DFT results

MnSiO3 in R3c, at 2.5 GPa | r2SCAN | electron effective mass: 2.87 m_e
ZrSi2O6 in C222, no. 21, [001], [100] shear strain component = +3% | PBE | electron effective mass: 0.65 m_e
CuGaSiO4 in I212121, no. 24, 3 GPa | PBEsol | electron effective mass: 0.54 m_e
rhombohedral YOF in R-3m, no. 166, (0001)-plane biaxial strain: -1.2% | PBEsol | electron effective mass: 1.31 m_e
TaSbO5 in P2/m, no. 10, (001)-plane biaxial strain: -2.4% | PBEsol | electron effective mass: 0.32 m_e
2H-WSe2, (0001)-plane biaxial strain: +0.5% | GFN1-xTB (tight binding) | electron effective mass: 0.60 m_e
K3GaSe3 in P21/c, -4.5% biaxial strain in the (010) plane | PBE | electron effective mass: 0.30 m_e
ScInGaN3 in P3m1, no. 156 | PBEsol | electron effective mass: 0.37 m_e
MgCdSn2O6 in R3, no. 146 | LDA | electron effective mass: 0.23 m_e
ZrTiO4 in Pmn21, no. 31, [100], [010] shear strain component = +2.25% | PBEsol | electron effective mass: 0.93 m_e
In2SeS in P-6m2 | LDA (remark: doubtful: the gap is so narrow that the bands may be inverted) | electron effective mass: 0.07 m_e
GaBN2 in P-4m2, no. 115 | r2SCAN | electron effective mass: 0.46 m_e
LiOH in P4/nmm, +1% biaxial strain in the (001) plane | r2SCAN+D4 | electron effective mass: 0.67 m_e
BaLa2HfO6 in P21/c, no. 14 | LDA | electron effective mass: 0.71 m_e
MgCd3S2Te2 in P3m1, no. 156, at the lattice parameters of MgZn3S2Te2 | PBEsol | electron effective mass: 0.10 m_e
Li8SiGeO8 in Amm2 | GLLB-SC | electron effective mass: 0.72 m_e